First-principles data

| compound | space group | functional | absorption of a small sphere in water (400 to 700 nm) [μm²/μm³] | absorption of a small sphere in water (700 to 1350 nm) [μm²/μm³] |
|---|---|---|---|---|
| SrPdAl | Pbcm | DFT-r2SCAN | 26 | 5.4 |
| ErSi2 | I41/amd | DFT-r2SCAN | 14 | 4.0 |
| LaYInAl | F-43m | DFT-r2SCAN | 14 | 3.2 |
| InGaSn6 | P4/mmm | DFT-r2SCAN | 3.9 | 1.3 |
| Ir2PtZn8 | Cmmm | DFT-r2SCAN | 20 | 4.4 |
| Ti2NbSi6 | C222 | DFT-r2SCAN | 9.6 | 5.6 |
| Ba2TiIrO6 | Fm-3m | DFT-r2SCAN | 11 | 0.82 |
| Ni6CuAl5 | Immm | DFT-r2SCAN | 24 | 7.8 |
| MnNiRh2 | P4/mmm | DFT-r2SCAN | 11 | 2.7 |
| Mg3Zn2 | P4_2/mnm | DFT-r2SCAN | 6.4 | 1.9 |
| BaCa2Mg9 | R-3m | DFT-r2SCAN | 24 | 3.5 |
| AgNi2Se3 | P-3m1 | DFT-r2SCAN | 18 | 3.9 |
| Zr2Ru12Si7 | P-6 | DFT-r2SCAN | 12 | 4.4 |
| CuZn2 | Cmcm | DFT-r2SCAN | 15 | 1.6 |
| AgSc6S4 | Cmcm | DFT-r2SCAN | 32 | 7.1 |
| Sc6PdPt5 | Cmmm | DFT-r2SCAN | 33 | 5.3 |
| Lu7Te | Cmcm | DFT-r2SCAN | 18 | 5.7 |
| VFeNiRh | Pmmm | DFT-r2SCAN | 7.4 | 2.3 |
| Sr2Rh4AgSn3 | P-4m2 | DFT-r2SCAN | 22 | 6.0 |
| Sc4MgAgGa2 | R-3m | DFT-r2SCAN | 17 | 4.6 |
| CaAu2GaGe | P4/nmm | DFT-r2SCAN | 23 | 6.1 |
| YAuGa | Imm2 | DFT-r2SCAN | 19 | 5.3 |
| rock salt vanadium(IV) carbide | Fm-3m | DFT-r2SCAN | 12 | 6.6 |
| Ti3Co2 | P4/mmm | DFT-r2SCAN | 9.4 | 5.8 |